DFT results

an As dangling bond (backed by one As, one Ga and one In) near the interface of Al2O3 on As-terminated In0.5Ga0.5As(001), 1.4 Å into the In0.5Ga0.5As from interface 2, the lower As-terminated (001) face of In0.5Ga0.5As against Al2O3, total charge 0, reaction: As-H + H2O → As-OH + H2
functional: RPBE
remark: one path at one site in one model; an end point may not be fully relaxed; may include a change elsewhere in the stack; not checked against measurements
ΔE of the final state (reference: passivated site alone at q = 0 and free H2O): 0.98 eV